{"compound": "monoclinic NbTi3O8", "space_group": "C2/m", "system": "-2.4% uniaxial strain along [100]", "method": "PBE", "remark": "doubtful", "density of states within about 0.4 eV of the Fermi level [states/eV per atom]": 0.357, "spin polarisation near the Fermi level [%]": 24.61}
{"compound": "Ti3Nb3Al2C4", "space_group": "P-3m1", "method": "rSCAN", "density of states within about 0.4 eV of the Fermi level [states/eV per atom]": 0.300}
{"compound": "trigonal CuZnO2", "space_group": "P3m1", "system": "on the lattice of CdZnO2", "method": "PBE", "remark": "doubtful: a control may not isolate what it is meant to, or may not be quite as described", "density of states within about 0.4 eV of the Fermi level [states/eV per atom]": 0.411, "spin polarisation near the Fermi level [%]": -18.77, "largest spin moment on one atom [μB]": 0.674}
{"compound": "monoclinic Ca2FeSbO6", "space_group": "P2_1/m", "method": "PBE", "remark": "not the ground state", "density of states within about 0.4 eV of the Fermi level [states/eV per atom]": 0.190, "spin polarisation near the Fermi level [%]": -46.10, "largest spin moment on one atom [μB]": 3.821}
{"compound": "orthorhombic HfTi3Si4", "space_group": "Pmn2_1", "method": "LDA", "remark": "doubtful: the average over energy may be far from the value at the Fermi level itself, and can even change the other way", "density of states within about 0.4 eV of the Fermi level [states/eV per atom]": 0.361}
{"compound": "Pb3Si5C4", "space_group": "P3m1", "system": "at 4 GPa", "method": "PBEsol", "density of states within about 0.4 eV of the Fermi level [states/eV per atom]": 0.197}
{"compound": "Mo2C", "space_group": "Fd-3m", "method": "RPBE", "density of states within about 0.4 eV of the Fermi level [states/eV per atom]": 0.571}
{"compound": "Ge3Bi2Te6", "space_group": "R3m", "system": "-0.5% biaxial strain in the (0001) plane", "method": "rev-vdW-DF2", "density of states within about 0.4 eV of the Fermi level [states/eV per atom]": 0.258}
{"compound": "trigonal AlP2N3", "space_group": "P3m1", "system": "on the lattice of AlB2N3", "method": "LDA", "density of states within about 0.4 eV of the Fermi level [states/eV per atom]": 0.153}
{"compound": "monoclinic GeSi2Sb4", "space_group": "P2_1/m", "method": "PBEsol", "density of states within about 0.4 eV of the Fermi level [states/eV per atom]": 0.326}
{"compound": "orthorhombic TaReS2Te2", "space_group": "Imm2", "system": "-1.5% biaxial strain in the (010) plane", "method": "PBEsol", "density of states within about 0.4 eV of the Fermi level [states/eV per atom]": 0.484, "energy relative to the unstrained cell [meV/atom]": 3.692, "mean in-plane stress, positive in tension [GPa]": -1.759}
{"compound": "monoclinic NiVTe4", "space_group": "P2_1/m", "system": "-2.4% uniaxial strain along [010]", "method": "PBEsol", "density of states within about 0.4 eV of the Fermi level [states/eV per atom]": 0.590, "energy relative to the unstrained cell [meV/atom]": 1.937, "uniaxial stress, positive in tension [GPa]": -1.349}
{"compound": "orthorhombic ZrCuAl4", "space_group": "Cmme", "method": "LDA", "density of states within about 0.4 eV of the Fermi level [states/eV per atom]": 0.546}
{"compound": "trigonal In3B3N5P", "space_group": "P3m1", "method": "rev-vdW-DF2", "density of states within about 0.4 eV of the Fermi level [states/eV per atom]": 0.181}
{"compound": "trigonal ZrTi2N3", "space_group": "P-3m1", "system": "P3m1 order with 17% unlike pairs", "method": "PBEsol", "density of states within about 0.4 eV of the Fermi level [states/eV per atom]": 0.371, "energy relative to the P-3m1 order with 33% unlike pairs [meV/atom]": 1.225}
{"compound": "orthorhombic Fe2PdNi9", "space_group": "Cmmm", "method": "TPSS", "density of states within about 0.4 eV of the Fermi level [states/eV per atom]": 0.963, "spin polarisation near the Fermi level [%]": -57.24, "largest spin moment on one atom [μB]": 2.852}
{"compound": "orthorhombic Ti2TaVS8", "space_group": "Cmm2", "method": "PBE+U", "density of states within about 0.4 eV of the Fermi level [states/eV per atom]": 0.284, "spin polarisation near the Fermi level [%]": 32.67, "largest spin moment on one atom [μB]": 1.724}
{"compound": "tetragonal Li2La2Ti3Se10", "space_group": "I4/mmm", "system": "at 4 GPa", "method": "r2SCAN", "density of states within about 0.4 eV of the Fermi level [states/eV per atom]": 0.139}
{"compound": "MnNi2Si", "space_group": "P42/mmc", "method": "PBE", "remark": "not the ground state; doubtful: the average over energy may be far from the value at the Fermi level itself, and can even change the other way", "density of states within about 0.4 eV of the Fermi level [states/eV per atom]": 0.688}
{"compound": "trigonal Zr8Mo4CN3", "space_group": "P-3m1", "system": "at 8 GPa", "method": "r2SCAN", "density of states within about 0.4 eV of the Fermi level [states/eV per atom]": 0.863}
{"compound": "Pt10Zn3Sn3", "space_group": "Amm2", "system": "-1.2% biaxial strain in the (100) plane", "method": "PBEsol", "remark": "doubtful: the average over energy may be far from the value at the Fermi level itself, and can even change the other way", "density of states within about 0.4 eV of the Fermi level [states/eV per atom]": 0.310}
{"compound": "Hf2Zr3TaN6", "space_group": "P3m1", "method": "r2SCAN", "density of states within about 0.4 eV of the Fermi level [states/eV per atom]": 0.274}
{"compound": "Ruddlesden–Popper Sr3Ru2O7", "space_group": "I4/mmm", "method": "AM05+U", "density of states within about 0.4 eV of the Fermi level [states/eV per atom]": 0.471, "spin polarisation near the Fermi level [%]": -15.69, "largest spin moment on one atom [μB]": 1.284}
{"compound": "klockmannite CuSe", "space_group": "P6_3/mmc", "method": "LDA", "density of states within about 0.4 eV of the Fermi level [states/eV per atom]": 0.309}